Simulation summary

- LaZrFe2Ge2C (Cm): DFT-r2SCAN enthalpy of formation -0.44 eV atom⁻¹
- ZrAl3-type Pd3Tl: DFT-r2SCAN unscreened free-carrier plasma energy ħω_p 2.65 eV, minimum Drude plasma frequency over polarization directions 2.57 eV, plasmonic quality factor −ε1/ε2 at 633 nm 0.56, αs (opaque sample) 34 %, light transmittance τv of a 10 nm layer 24 %, width of the hyperbolic frequency range 0.00 eV
- C15H13N3O2 (P-1): r²SCAN+rVV10 E_hull 199 meV atom⁻¹, E_coh 5.16 eV atom⁻¹, theoretical density 1.46 g/cm3
- Ti2Mn3Ge (P63/mmc): DFT-r2SCAN size of the Mn NMR quadrupolar coupling CQ 28.9 MHz, position of the highest-frequency peak in the manganese NQR spectrum 8.15 MHz, electric field gradient Vzz at Ge -6.02 ×10²¹ V/m², EFG asymmetry parameter η at the Ge site 0.53, size of the Ge NMR quadrupolar coupling CQ 28.5 MHz, position of the highest-frequency peak in the germanium NQR spectrum 4.64 MHz